DFT results

PBEsol run on CrB-type NbB (1 0 0) surface, 4.9 Å thick layer finished: density of states within about 0.2 eV of the Fermi level = 0.769 states/eV per atom